r²SCAN predicts that interstitial Mo in amorphous Y₂Si₂O₇ (charge state +4, averaged over the lowest-energy site in each cell) (remark: a learned potential made the glass) has a Bader charge of Mo of 2.27 e and a net spin moment of 2 μB.
r2SCAN on r2SCAN+rVV10 geometries gives a Mo atom (bonded to 2 O and 2 Cl, and to P of the surface) of intact adsorbed MoO2Cl2 on pristine InP(110) (adsorbed at an areal density of 0.68/nm²) a Bader charge of Mo (ground state) of 2.31 e.
r²SCAN gives interstitial Mo in amorphous Y₂O₃ (charge state +5, averaged over the lowest-energy site in each cell) (remark: a learned potential made the glass) a Bader charge of Mo of 2.51 e and a net spin moment of 1 μB.
r²SCAN predicts that interstitial Mo in amorphous La₂Si₂O₇ (charge state +4, averaged over the lowest-energy site in each cell) (remark: a learned potential made the glass) has a Bader charge of Mo of 2.20 e and a net spin moment of 2 μB.